DFT results

crystal; functional; remark; result
a-LaYAlOxNy (La:Y:Al = 54:24:22, O:N = 61:39); r2SCAN+rVV10; a learned potential made the glass; "density 5.479 g/cm³; Young's modulus 90.4 GPa; mean coordination of the cations 5.42; mean bond length 2.346 Å; formation energy -2.70 eV/atom"
amorphous As48Si11.5Se40.5; a learned potential; -; "density 3.918 g/cm³; number density 33.15 atoms/nm³; mean coordination 2.722"
a-Si0.52Al0.3Y0.18O1.76; a learned potential; -; "density 2.930 g/cm³; number density 72.82 atoms/nm³; mean coordination of the cations 4.512"
a-Zn0.55In0.29Hf0.08Mg0.08O1.225; DFT-r2SCAN; a learned potential made the glass; static dielectric constant 14.9
a-In0.9Si0.1O1.55; DFT-r2SCAN; a learned potential made the glass; static dielectric constant 15.9
a-Zr0.63N0.37; DFT-r2SCAN; a learned potential made the glass; "density 6.502 g/cm³; mean coordination 10.2; mean bond length 2.823 Å; formation energy -1.20 eV/atom"
amorphous La68Si32 oxide; r2SCAN with HSE06's shift; a learned potential made the glass; "calculated Tauc gap 5.62 eV; refractive index at 633 nm 1.914"
a-LaZrOxNy (La:Zr = 68:32, O:N = 76:24); r2SCAN+rVV10; a learned potential made the glass; "density 6.033 g/cm³; Young's modulus 86.9 GPa; mean coordination of the cations 6.10; mean bond length 2.377 Å; formation energy -3.15 eV/atom"
Ni0.65Zn0.35 amorphous alloy; DFT-r2SCAN; a learned potential made the glass; "density 8.704 g/cm³; mean coordination 12.2; mean bond length 2.521 Å; formation energy -0.0207 eV/atom"
a-Zr0.88Hf0.05Te0.07O2; DFT-r2SCAN; a learned potential made the glass; static dielectric constant 24.2
a-HfAlZrLaOxNy (Hf:Al:Zr:La = 42:29:20:9, O:N = 95:5); r2SCAN with HSE06's shift; a learned potential made the glass; "calculated Tauc gap 4.71 eV; refractive index at 633 nm 2.041"
a-Sn0.57Si0.25W0.18O2.18; r2SCAN+rVV10; a learned potential made the glass; "density 5.380 g/cm³; Young's modulus 79.4 GPa; mean coordination of the cations 5.07; mean bond length 1.924 Å; formation energy -2.09 eV/atom"
a-Zr0.58Ta0.25Nb0.17O2.21; r2SCAN+rVV10; a learned potential made the glass; "density 5.989 g/cm³; Young's modulus 116 GPa; mean coordination of the cations 6.25; mean bond length 2.074 Å; formation energy -3.34 eV/atom"
a-HfYOxNy (Hf:Y = 50:50, O:N = 95:5); r2SCAN with HSE06's shift; a learned potential made the glass; "calculated Tauc gap 4.84 eV; refractive index at 633 nm 2.058"
a-In0.6Sn0.24Si0.16O1.7; r2SCAN+rVV10; a learned potential made the glass; "density 6.099 g/cm³; Young's modulus 101 GPa; mean coordination of the cations 5.40; mean bond length 2.070 Å; formation energy -1.97 eV/atom"
amorphous Si56Mg32Al12 oxide; r2SCAN+rVV10; a learned potential made the glass; "density 2.686 g/cm³; Young's modulus 87.8 GPa; mean coordination of the cations 4.30; mean bond length 1.791 Å; formation energy -3.00 eV/atom"
a-SiYOxNy (Si:Y = 56:44, O:N = 93:7); DFT-r2SCAN; a learned potential made the glass; formation energy -3.171 eV/atom
a-Zn0.29Sn0.28Zr0.22Al0.21O1.605; r2SCAN+rVV10; a learned potential made the glass; "density 5.392 g/cm³; Young's modulus 122 GPa; mean coordination of the cations 5.27; mean bond length 2.017 Å; formation energy -2.47 eV/atom"
amorphous Ge52Ta30Hf18 oxide; r2SCAN+rVV10; a learned potential made the glass; "density 5.830 g/cm³; Young's modulus 75.4 GPa; mean coordination of the cations 5.01; mean bond length 1.901 Å; formation energy -2.47 eV/atom"
amorphous Si53Sr21Y19Ca7 oxynitride with 17% N; r2SCAN+rVV10; a learned potential made the glass; "density 3.660 g/cm³; Young's modulus 79.7 GPa; mean coordination of the cations 5.24; mean bond length 2.147 Å; formation energy -2.95 eV/atom"
a-AlBOxNy (Al:B = 63:37, O:N = 68:32); DFT-r2SCAN; a learned potential made the glass; static dielectric constant 7.45
a-Si0.82P0.18O2.09; r2SCAN+rVV10; a learned potential made the glass; "density 2.310 g/cm³; Young's modulus 62.3 GPa; mean coordination of the cations 4.03; mean bond length 1.609 Å; formation energy -2.81 eV/atom"
a-SiBaOxNy (Si:Ba = 60:40, O:N = 64:36); DFT-r2SCAN; a learned potential made the glass; static dielectric constant 10.8
a-Ta0.75Al0.25O2.25; r2SCAN with HSE06's shift; a learned potential made the glass; "calculated Tauc gap 4.73 eV; refractive index at 633 nm 2.006"
a-Pb0.5Ti0.5O1.5; r2SCAN with HSE06's shift; a learned potential made the glass; "calculated Tauc gap 3.50 eV; refractive index at 633 nm 2.357"
amorphous Sn54Mg30Zn16 oxide; r2SCAN with HSE06's shift; a learned potential made the glass; refractive index at 633 nm 1.974
amorphous Si62Ca29Zr9 oxide; r2SCAN with HSE06's shift; a learned potential made the glass; "calculated Tauc gap 6.00 eV; refractive index at 633 nm 1.616"
a-Ta0.86Y0.14O2.36; r2SCAN+rVV10; a learned potential made the glass; "density 7.421 g/cm³; Young's modulus 97.5 GPa; mean coordination of the cations 5.84; mean bond length 2.022 Å; formation energy -3.13 eV/atom"
a-Sn0.52Ge0.26In0.14Zn0.08O1.85; DFT-r2SCAN; a learned potential made the glass; static dielectric constant 12.3
a-Ge0.29Si0.13Te0.42Se0.16; r2SCAN with HSE06's shift; "a learned potential made the glass; this method failed a lab check: Tauc gap, between like materials"; calculated Tauc gap 0.820 eV
amorphous Si40N31H15C14 at 2.283 g/cm³; r2SCAN+rVV10; a learned potential made the glass; "Young's modulus 149 GPa; mean bond length 1.821 Å; formation energy -0.499 eV/atom; pressure -5.3 GPa"
a-As0.48Te0.52; r2SCAN+D3; a learned potential made the glass; calculated gap without tail states 0.98 eV